Computed values

orthorhombic Zr2Au3Ga in Fmmm by r²SCAN → mean Zr Bader volume 14.5 Å^3, mean Au Bader volume 21.8 Å^3, mean Ga Bader volume 15.2 Å^3
monoclinic Cs3MoS3 in C2/m by r2SCAN+rVV10 → volume per atom 34.8 Å³ per atom